Compound; Case; Theory; Remark; Result
thermal ALD of Cu on Cu(111) from [CuI]3, then HCHO; doses: 10 Pa for 2 s then 100 Pa for 10 s, with 5 s purges; a mean-field microkinetic model on RPBE//rev-vdW-DF2 (worse than guessing on published processes); "this model missed its lab check; growth may be false or begin too cold, as the functionals may put it too far downhill; no growth of Cu"; "net Cu deposition per ALD cycle at 100 °C 0.00 atoms/nm²; net Cu deposition per ALD cycle at 200 °C 0.00 atoms/nm²"
thermal ALD of CuAl2 on Al-terminated θ-CuAl2(001) from Cu(P(CH3)3)(acac), then Al(CH3)3, then H2; doses: 10 Pa for 2 s then 100 Pa for 10 s then 100 Pa for 10 s, with 5 s purges, acac: acetylacetonate; a mean-field microkinetic model on RPBE//rev-vdW-DF2 (worse than guessing on published processes); "this model missed its lab check; the precursor already loosens a ligand as it lands; the model has no sink for the precursor's carbon, so any that stays limits growth; saturation is unsure, as dense layers rebuild the surface; the cycles deposit an excess of the co-reactant's metal, with solid Al2O3 favoured; the co-reactant alone keeps depositing its own metal"; net Cu deposition per ALD cycle at 400 °C 0.00 atoms/nm²